Within PBE, Ti2Ta2NbCo5 [P4/mmm] is found to have a volume of 13.7 Å³ per atom. PdNi6 [Immm] (-0.8% biaxial strain in the (010) plane) was studied in MEAM (force field), where its volume equals 11.5 Å³ per atom. TaHfC₂ [P2/m, #10] was studied in PBE, where its volume equals 11.8 Å³ per atom. Within PBE+D3(BJ), Zn₂SrAs₂ [P3̄m1, #164] is found to have a volume of 22.0 Å³ per atom.